{"formula": "Pd5Cu", "sg": "P-6m2", "xc": "r²SCAN", "near-Fermi-level density of states (DOS, window half-width ≈ 0.2 eV) [states/eV per atom]": 1.569, "Hill-averaged shear modulus G_H [GPa]": 41.32, "Young's modulus (Voigt–Reuss–Hill average) [GPa]": 115.1, "elastic modulus C11 [GPa]": 249.8, "elastic modulus C12 [GPa]": 171.6, "elastic modulus C13 [GPa]": 123.0}
{"formula": "BaCaMnO4", "sg": "I4mm", "xc": "PBEsol+DMFT", "theoretical E_g [eV]": 1.14}
{"formula": "Co3Ni5Sn4", "sg": "P3m1", "xc": "PBEsol", "remark": "doubtful", "magnetization M [Bohr magnetons per atom]": 0.08}
{"formula": "Si5C", "sg": "Fmmm", "xc": "SG4", "remark": "doubtful: it includes the strain energy of another functional's geometry", "formation energy [eV atom⁻¹]": 0.47}